Calculated properties

According to r2SCAN meta-GGA, Cd$_{2}$Ge$_{7}$O$_{16}$ (P-4b2, #117) has an energy above hull (E$_{hull}$) of 12 meV/atom, a cohesive energy of 4.73 eV/atom and a crystal density of 5.54 g/cc. Experimentally, it has a density of 5.6 g/cm³.
At the r2SCAN meta-GGA level, Fe$_{3}$Sn (Pm-3m, #221) shows a Fe 3d contribution to N(E$_{F}$) in states per eV per Fe atom of 0.36, a Sn 5s contribution to N(E$_{F}$) in states per eV per Sn atom of 0.038 and a Sn 5p contribution to N(E$_{F}$) in states per eV per Sn atom of 0.28.
At the r2SCAN meta-GGA level, AlPtY (Pnma, #62) shows an Y 4d contribution to N(E$_{F}$) in states per eV per Y atom of 0.59, a Pt 5d contribution to N(E$_{F}$) in states per eV per Pt atom of 0.15 and an Al 3p contribution to N(E$_{F}$) in states per eV per Al atom of 0.44.
At the r2SCAN meta-GGA level, CaMgAuIn (Cmc21) shows a real part of the relative permittivity at 633 nm of -0.93 and an imaginary part of the dielectric function at 633 nm of 18.
At the r2SCAN shifted to the HSE06 gap level, O$_{6}$OsScSr (P312, #149) shows an ordinary index n$_{o}$ at 589 nm (E ⊥ c) of 0.00 and a RI at 589 nm (along c) of 1.67.
At the r2SCAN + spin-orbit coupling level, Ba2PI (R-3m) shows a SOC-induced valence-band spin splitting of 0.00 meV, a k-linear spin-splitting coefficient of the valence band of 0.00 eV Å, a spin splitting of the conduction band of 0.00 meV and a coefficient α of the linear-in-k spin splitting in the conduction band of 0.00 eV Å.
At the r2SCAN meta-GGA level, Mg6RuZn12 (R-3) shows an interband contribution to ε$_{2}$ at 3 eV of 13 and an interband contribution to ε$_{2}$ at 5 eV of 3.5.
At the r2SCAN+rVV10 level, C$_{7}$H$_{7}$Cl$_{2}$CuNO (P-1, #2) shows a number of electrons in occupied 2p states per N atom of 3.6, a N 2p-band center vs. VBM (occupied states) of -5.18 eV, a number of electrons in occupied 1s states per H atom of 0.7, a H 1s-band center vs. VBM (occupied states) of -5.75 eV, a number of electrons in occupied 3d states per Cu atom of 9.3 and a Cu 3d-band center vs. VBM (occupied states) of -2.08 eV.
According to r2SCAN+U, Ba2LaMoO6 (C2/m) has a La quadrupolar coupling constant C$_{Q}$ (absolute value) of 34.5 MHz, a highest NQR transition frequency for La of 6.90 MHz, a Mo-site V$_{zz}$ of 5.74 ×10²¹ V/m², an asymmetry parameter of the electric field gradient at Mo of 0.15, a Mo quadrupolar coupling constant C$_{Q}$ (absolute value) of 3.05 MHz and a highest NQR transition frequency for Mo of 0.912 MHz.
According to r2SCAN meta-GGA, AuPd$_{3}$Y$_{4}$ (Pmm2, #25) has a V/N of 22.7 A^3/atom.
According to r2SCAN meta-GGA, In$_{5}$La$_{6}$Sn (Cmmm, #65) has an elastic constant C$_{11}$ of 85.6 GPa, an elastic constant C$_{12}$ of 19.3 GPa, an elastic constant C$_{13}$ of 49.3 GPa, an elastic constant C$_{22}$ of 84.0 GPa, an elastic constant C$_{23}$ of 48.4 GPa and an elastic constant C$_{33}$ of 54.8 GPa.
According to r2SCAN meta-GGA, SrCa2Cu9 (R-3m) has an interband contribution to ε$_{2}$ at 3 eV of 7.3 and an interband contribution to ε$_{2}$ at 5 eV of 5.1.
According to r2SCAN meta-GGA, GeSr$_{2}$Zn$_{3}$ (Fmmm, #69) has a minimum Zn–Ge interatomic distance of 2.53 Å and a minimum Sr–Zn interatomic distance of 3.32 Å.
At the r2SCAN meta-GGA level, Ge$_{2}$Ru$_{2}$Tb (I4/mmm, #139) shows a L* value of 73, an a* (CIELAB colour) of 1, a CIE 1976 b* coordinate of 4 and a chroma C* of 4.
At the r2SCAN meta-GGA level, In$_{3}$IrNa (Cmmm, #65) shows a resistivity–mean free path product along the worst axis of 29.2 ×10⁻¹⁶ Ω m².
According to r2SCAN+rVV10, InPo$_{2}$Y (R-3m, #166) has a number of electrons in occupied 6p states per Po atom of 4.5 and a Po 6p-band center vs. E$_{F}$ (occupied states) of -3.42 eV.